formula, symmetry, system, theory, density of states within about 0.4 eV of the Fermi level [states/eV per atom]
Rh3Si, I4/mcm, "Al substituting for Si, 1 in 8", HISS, 0.534
monoclinic Ti₄GaGe₇, No. 5, -, r²SCAN+SOC, 0.272